First-principles data

Q: What does GAM give for NbS (#194) (from an initial WZ structure)?
A: The resistivity times mean free path, ρλ (along c) is 5.592 10⁻¹⁶ Ω m² and the energy relative to the NiAs type structure is 484.1 meV/atom.

Task: estimate the r2SCAN+D3(BJ)-ATM result for SrTiO3 (P21/m) (-1.5% uniaxial strain along [001]).
Answer: mean electronic relative permittivity 3.366 and long-wavelength refractive index (mean over directions) 1.835
When unstrained SrTiO3 (cubic, Pm-3m) is measured, the refractive index is 2.409 (at 589 nm, synthetic). When unstrained SrTiO3 (perovskite, Pm-3m) is measured, the electronic permittivity is 5.2.

Task: estimate the DFT-r2SCAN result for In$_2$Ga$_4$AsN$_3$Sb$_2$ (#1).
Answer: density of states within about 0.4 eV of the Fermi level 0.087 states/eV per atom and energy of mixing from InGa2As2Sb and InGa2N2Sb in the Cm structure 19.08 meV/atom

Q: What does DFT-PBEsol give for ordered Hf$_{0.5}$Zr$_{1.5}$Zn (#99) (remark: without LO-TO splitting)?
A: The highest zone-center phonon is 192 cm⁻¹.

Task: estimate the DFT-r2SCAN result for Pd5InGe (P4/mmm).
Answer: phonon-limited resistivity at 300 K 7.4 μΩ cm

Task: estimate the BLYP result for BaCa$_2$MgSi$_2$O$_8$ (#147).
Answer: formation energy -3.13 eV per atom

Task: estimate the DFT-PBEsol result for PdAu (#164).
Answer: volume 15.8 Å³ per atom

Task: estimate the DFT-HSE06 result for LuPb (#63).
Answer: formation energy -0.48 eV per atom

Q: What does DFT (LDA) give for ordered TaSi$_{0.75}$Ge$_{0.25}$ (#12) (remark: doubtful: it includes the strain energy of another functional's geometry)?
A: The formation energy is -0.26 eV per atom.

Q: What does DFT-PBEsol give for CsZnSb (#216) (remark: without LO-TO splitting)?
A: The highest zone-center phonon is 108 cm⁻¹.

Task: estimate the DFT-PBEsol result for defect chalcopyrite CdIn$_2$Te$_4$ (1 GPa).
Answer: calculated band gap 0.78 eV
As measured, CdIn2Te4 (I-4) at ambient pressure has a band gap of 1.15 eV (293 K, indirect, unpolarized, optical absorption).

Q: What does DFT-r2SCAN give for CsTlI2 (R3m) (remark: without LO-TO splitting)?
A: The highest zone-center phonon is 69 cm⁻¹.